Calculated properties

Crystal & System & Theory & Remark & Result \\
\hline
Hf adatom on a free-standing 1H-TaS$_2$ monolayer with a V_S2 column vacancy (top and bottom S of the same column missing) & adatom binding site, substrate supercell of 46 atoms & rev-vdW-DF2 & - & φ on the metal-atom side 5.25 eV \\
N adatom on CsCl-type IrAl(110), one per surface cell & lateral cell area of 101 Å² & r²SCAN + Boltzmann transport & this method missed its lab check on pure metals; a wider cell would probably scatter more & fraction of drift momentum lost in surface scattering, 1 - p (0 if specular) 0.335; direction-averaged (ρ − ρ$_{bulk}$)·d per surface of a thick film 14.56 μΩ cm nm; (ρ$_{film}$ − ρ$_0$)·t/2 for a thick film with two identical surfaces, j ∥ [001] 6.00 μΩ cm nm; (ρ$_{film}$ − ρ$_0$)·t/2 for a thick film with two identical surfaces, j ∥ [1-10] 22.86 μΩ cm nm; σ$_d$ (diffuse scattering, per defect) 8.8 Å²; Δ(ρt)/n$_d$ with n$_d$ in nm⁻² (clean surface as reference) 3.82 μΩ cm nm \\
gas-phase dissociative electron attachment e⁻ + acac → CH3C(O)CHCO + CH3⁻ & parent molecule: the neutral radical of the acetylacetonato ligand & ωB97M-V//ωB97X-D3(BJ) & not checked against measurements & thermochemical threshold at 0 K 1.17 eV \\
Si–F bond-breaking reaction of Si(OH)$_3$-F with H$_3$PO$_4$ in water & 3 additional explicit water molecules, 1 M etchant, associative mechanism & r²SCAN-D4/SMD//B3LYP-D4 & this method missed its lab check & relative Gibbs energy of the pre-reactive complex (25 °C, separated reactants as zero) 4.8 kJ mol⁻¹; ΔG‡(TS1) vs. separated reactants (Si–O formation, 25 °C) 29.1 kJ mol⁻¹; Gibbs free energy of the intermediate (adduct) relative to the separated reactants at 25 °C 17.2 kJ mol⁻¹; ΔG‡ of the second TS (Si–F scission with H transfer, 25 °C) measured from the separated reactants 57.7 kJ mol⁻¹; Gibbs energy ΔG of the post-reactive complex relative to the reactants at infinite separation (25 °C) 20.8 kJ mol⁻¹ \\
Ru interstitial in hydrogenated amorphous silicon carbonitride (a-SiCN:H, 21 at.% H) & net charge +3, mean of per-cell minimum-energy sites & DFT (r2SCAN) & the glass is a bond-switching model; the guest binds to a flaw of the glass in some cells & Bader charge of Ru 0.27 e; total spin moment of the cell 1 Bohr magnetons \\
gas-phase dissociative ionization e⁻ + Si(NEt2)(OMe)3 → Si(NEt2)(OMe)2⁺ + OCH3 + 2 e⁻ & - & PBE0-D3(BJ)//ωB97X-D3(BJ) & not checked against measurements & thermochemical threshold at 0 K 10.53 eV \\
bare TiN (100) substrate & surface Ti atom (bonded to 5 N, and to C of the adsorbate; level with the adsorbate-free surface's top heavy atom; one of 2 alike) beside intact adsorbed hexafluorobutadiene, coverage 0.86 × 10¹⁴ cm⁻² & PBEsol ΔSCF on r²SCAN+rVV10 geometries & its lab check passed, but had no case like this; partly dissociated, with a bond stretched by over 18%; its calibration, in a metal, may not carry over; at best metastable, as a reacted form is lower & Ti 2p3/2 XPS peak position on a Fermi-referenced binding-energy scale calibrated with one measured line 454.86 eV \\
gallium nitride (GaN) & V$_{N}$-V$_{Ga}$, charge +3, spin 3/2, about Cs symmetry, nucleus: Ga with 4 N at 1.93 to 1.94 Å, 1.94 Å from the atom with the most spin, mean of 2 alike, the higher in isotropic coupling's size of 2 such & r²SCAN on HSE06 geometries & a state with opposed spins is lower; the ground state is unsure & C$_Q$(⁶⁹Ga) 11.0 MHz; integrated spin magnetization in the atom's Voronoi volume -0.006 electrons \\
bare C54-TiSi2(001) & reaction MoO2(acac)2 → MoO(acac)2* + O* (with further changes of bonds; MoO2(acac)2 = bis(acetylacetonato)dioxomolybdenum), 1.57 nm² cell, gas at 10 Pa & transition-state theory on r²SCAN+rVV10 & this method missed its lab check on sticking probabilities; a higher saddle may lie on the way; other bonds change too; the slab has a lower form & log10(k_−1/s⁻¹) for the reverse step at 250 °C 7.9; log10 of the reaction probability at 250 °C 0.0 \\
h-BN-like ZnO with 33.3% Mg substitution on the cation sublattice, layers constrained to be planar & epitaxial constraint: wurtzite-phase (0001), biaxial strain +3%, single quasirandom configuration, Zn$_{32}$Mg$_{16}$O$_{48}$ & r²SCAN+rVV10 & - & V/N$_{cation}$ 21.64 Å³; c/a lattice parameter ratio 1.346; mean of the two in-plane normal stresses (positive in tension) -9.4 GPa \\
solid Ba(C13H25N2)2 (C13H25N2 has SMILES CC(=CC(C)=NC(C)(C)C)[N-]C(C)(C)C) & P21/c phase, molecular solid, 4 formula units in each primitive cell & PBE0-D4//rev-vdW-DF2 & the same calculation in rev-vdW-DF2 missed its lab check on differences between like compounds & energy of sublimation in the static-lattice approximation 126.8 kJ mol⁻¹; Δ$_{sub}$H at 298 K (approximated by static Δ$_{sub}$E − 2RT) 121.8 kJ mol⁻¹; ΔE$_{disp}$ (D4 part of the static sublimation energy) 156.5 kJ mol⁻¹ \\
Fe-doped polar orthorhombic ZrO$_2$ (Pca2₁) with Fe on 6.25% of cation sites and charge-compensating vacancies on 1.56% of O sites & unstressed, disorder represented by a single Zr$_{30}$Fe$_2$O$_{63}$ quasirandom cell & hybrid DFT (HSE06) & not checked against measurements & computed electronic band gap (counting any defect levels) 4.01 eV \\
F on O's site in amorphous In-Zn oxide (In:Zn = 2:1) & at an O site originally bonded to In at 2.07 Å, In at 2.15 Å, In at 2.23 Å, In at 2.52 Å, Fermi level at the conduction band minimum, against ½F2 and ½O2 & DFT (r2SCAN) & a learned potential made the glass; not checked against measurements; one site in one model; the ion has left its site, so it's more like an interstitial near a neutral vacancy; in a larger cell the conduction band may take its electrons & formation energy of the defect in the -1 charge state 0.78 eV \\
Si$_{0.75}$Ge$_{0.25}$(110)/SiO$_2$ heterostructure with the Si$_{0.75}$Ge$_{0.25}$ epitaxially strained to Si & model's 19 Si atoms bonded to four Si in the Si0.75Ge0.25 in a stack & PBEsol on HSE06 geometries & atoms' shifts narrowly missed their lab check; one small model of the interface; the frozen core made Si's shifts 12% too large in test molecules & ⟨ΔE$_B$⟩ of Si 2p (initial state, zero at the mean line inside the Si$_{0.75}$Ge$_{0.25}$) -0.08 eV; minimum Si 2p binding-energy shift in the initial-state approximation, referenced to the mean line inside the Si$_{0.75}$Ge$_{0.25}$ -0.36 eV; maximum Si 2p BE shift in the initial-state approximation, referenced to the mean BE inside the Si$_{0.75}$Ge$_{0.25}$ 0.11 eV \\
XeF$_2$ on the OH/H-terminated Si$_{0.5}$Ge$_{0.5}$(100) surface (OH on each dimer's Si, H on its Ge, on alternate sides of the row) & molecular adsorbate, areal density 0.82 nm⁻² & RPBE-D3//r²SCAN+rVV10 & not checked against measurements; one random arrangement of the alloy; at best metastable, as a reacted form is lower in r2SCAN+rVV10 & energy of adsorption, negative when adsorption is favorable -0.30 eV \\
O vacancy with added S near the interface of SiO2 on Si3N4 & at a depth of 0.2 Å in amorphous Si$_3$N$_4$ from interface 1 & hybrid DFT (HSE06) & one site in one model; shallow levels aren't counted & stable defect charge from VBM to CBM of amorphous Si$_3$N$_4$ 0.00 e \\